Computed values

compound	symmetry	case	method	remark	result
rhodium aluminide	Pm-3m, no. 221	iodine trapped by the rhodium vacancy, I coordinated by 8 Al and 6 Rh, vacancy formation energy included, I from HI releasing H2, removed Rh referenced to elemental Rh	r²SCAN+rVV10 on rescaled r²SCAN geometries	not checked against measurements	dissolution energy neglecting zero-point vibrations 7.95 eV; energy of dissolution (r2SCAN ZPVE included) 7.97 eV
zirconium boride	P6/mmm, no. 191	Li_Zr, element-rich limits at μi = μi(pure element) or where a vacancy formation energy reaches zero, other compounds neglected	PBEsol on r²SCAN geometries	not checked against measurements; may not be converged with the cell's size	dissolution energy of Li from bulk Li (Zr-rich) 3.29 eV; dissolution energy of Li from bulk Li (B-rich) 0.05 eV
tantalum(IV) carbide	Fm-3m, no. 225	sulfur trapped by the carbon vacancy, 6 Ta and 12 C around the S atom, energy to form the vacancy counted, S2 gas as the S source, removed C placed in a pure C reservoir	r²SCAN	not checked against measurements	dissolution energy neglecting zero-point vibrations 1.03 eV; heat of solution with zero-point correction 1.08 eV
tantalum heminitride	P-31m, no. 162	Mg_Ta, element-rich limits at μi = μi(pure element) or where a vacancy formation energy reaches zero, other compounds neglected	PBEsol on r²SCAN geometries	not checked against measurements	dissolution energy of Mg from bulk Mg (Ta-rich) 1.17 eV; dissolution energy of Mg from bulk Mg (N-rich) -0.42 eV
tantalum(III) nitride	P-62m, no. 189	Pt_Ta, energetically preferred site among the inequivalent ones	optB86b-vdW on r²SCAN geometries	not checked against measurements; may not be converged with the cell's size	heat of solution of platinum (references: bulk Pt and bulk Ta) 4.04 eV
tungsten monocarbide	P-6m2, no. 187	Ge_W	optB86b-vdW on r²SCAN geometries	not checked against measurements	heat of solution of germanium (references: bulk Ge and bulk W) 5.47 eV
interstitially incorporated Co in amorphous GeS2	-	charge -1, Fermi level at the gap centre, ⟨lowest-energy site⟩ averaged over the simulation cells	DD-PBE0 on r²SCAN geometries	not checked against measurements; a learned potential made the glass; the guest binds to a flaw of the glass in some cells	solution energy relative to a free cobalt atom -3.85 eV
hafnium diboride	P6/mmm, no. 191	Mn_B	r²SCAN	not checked against measurements; may not be converged with the cell's size	heat of solution of manganese (references: bulk Mn and bulk B) 5.13 eV
hafnium metal	P6_3/mmc, no. 194	Mn_Hf	PBEsol on r²SCAN geometries	not checked against measurements	solution energy of Mn relative to bulk Mn 0.86 eV
an extra Ca atom in amorphous Zn2SiO4	-	charge +2, Fermi level at mid-gap, mean over cells' lowest sites	r²SCAN+rVV10 on r²SCAN geometries	not checked against measurements; a learned potential made the glass	solution energy referenced to bulk Ca -5.64 eV; solution energy relative to a free calcium atom -7.88 eV
ruthenium monosilicide	Pm-3m, no. 221	Al_i	RPBE on r²SCAN geometries	not checked against measurements; it pushes an atom of Si off its site	solution energy of Al relative to bulk Al 5.26 eV
tungsten mononitride	Pm-3m, no. 221	bromine trapped by the nitrogen vacancy, Br coordinated by 4 W and 8 N, vacancy formation energy included, Br from HBr releasing H2, removed N referenced to elemental N	r²SCAN	not checked against measurements; the small cell strains the trapped impurity, raising its energy	dissolution energy neglecting zero-point vibrations 5.94 eV; heat of solution with zero-point correction 5.96 eV
titanium disilicide	Cmcm, no. 63	carbon trapped by the silicon vacancy, lowest-energy Si site, C coordinated by 2 Si and 2 Ti, vacancy formation energy included, C from CH4 with H2 released, Si referenced to the pure element	PBEsol on rescaled r²SCAN geometries	not checked against measurements	dissolution energy neglecting zero-point vibrations 3.53 eV; energy of dissolution (r2SCAN ZPVE included) 2.95 eV
osmium	P6_3/mmc, no. 194	Bi_Os	r²SCAN	not checked against measurements	solution energy of Bi relative to bulk Bi 4.39 eV
interstitially incorporated Mo in amorphous Na2Si2O5	-	charge +3, Fermi level at the gap centre, ⟨lowest-energy site⟩ averaged over the simulation cells	PBEsol on r²SCAN geometries	not checked against measurements; a learned potential made the glass	solution energy referenced to bulk Mo 3.30 eV; solution energy relative to a free molybdenum atom -3.82 eV
TiAlN2	I41/amd	interstitial Re, an ordered alloy	PBEsol on r²SCAN geometries	not checked against measurements	solution energy of Re relative to bulk Re 11.02 eV
IrSi	Pnma	interstitial Cu	r²SCAN	not checked against measurements	solution energy of Cu relative to bulk Cu 1.60 eV
niobium(III) nitride	P-6m2, no. 187	Os_i	r²SCAN	not checked against measurements	solution energy of Os relative to bulk Os 11.92 eV
Ta4N3	I4/mmm, no. 139	vanadium substituting for Ta, ordered-vacancy NaCl-type structure, most stable of the symmetry-inequivalent sites	optB86b-vdW on r²SCAN geometries	not checked against measurements	heat of solution of vanadium (references: bulk V and bulk Ta) -0.04 eV
Ti2AlN	P63/mmc	Hf on Ti's site	PBEsol on r²SCAN geometries	not checked against measurements	heat of solution of hafnium (references: bulk Hf and bulk Ti) 0.49 eV
Nb2N	P-31m	Cd on N's site, the lowest of the inequivalent sites	optB86b-vdW on r²SCAN geometries	not checked against measurements	solution energy of Cd relative to bulk Cd and N2 9.51 eV
extra Co atom in methyl-doped organosilicate glass (SiCOH) at one CH3 to three Si	-	charge +1, Fermi level at the gap centre, ⟨lowest-energy site⟩ averaged over the simulation cells	r²SCAN	not checked against measurements; the glass is a bond-switching model	solution energy referenced to bulk Co 2.76 eV; solution energy relative to a free cobalt atom -1.87 eV
tungsten hemicarbide	P-31m, no. 162	Au_W	optB86b-vdW on r²SCAN geometries	not checked against measurements	heat of solution of gold (references: bulk Au and bulk W) 2.64 eV
GeSe2 glass	-	one HF molecule, lowest-energy interstitial site of one cell, centre 3.08 Å from the nearest pristine host atom, shortest contact with the host H···Se 2.29 Å	r²SCAN+rVV10	not checked against measurements; a learned potential made the glass	incorporation energy relative to the isolated gas species (negative if bound) -0.48 eV; E_sol(with ZPE) − E_sol(without ZPE) 0.05 eV